According to r²SCAN, an O atom (bonded to 1 In, 1 Ga and 1 Zn; to 1 In, 1 Ga and 2 Zn without the defect; 2.60 Å from the defect) at an O vacancy holding one H (charge +1; as H on metal; the missing O was bonded to 1 In, 1 Ga and 1 Zn; nearest metals Zn at 1.9 Å, Ga at 2.0 Å, In at 2.2 Å, Ga at 2.6 Å and Ga at 2.9 Å) in amorphous InGaZnO4 (remark: not checked against measurements; a learned potential made the glass; without the cell's charged background, about 0.2 eV higher per unit of positive charge; with the core hole its sign may differ) has an initial-state O 1s binding-energy shift (relative to its element's mean in the defect-free film) of -0.07 eV and an initial-state O 1s binding-energy shift (relative to the same atom without the defect) of 0.00 eV.